Crystal & Space group & Method & Formation energy [eV atom⁻¹] \\
\hline
In$_2$Ga$_5$P$_3$As$_4$ & R3m & HSE06 & -0.41 \\
ordered In$_{0.5}$Ga$_{0.5}$ & P4/mmm & RPA@r2SCAN & 0.09 \\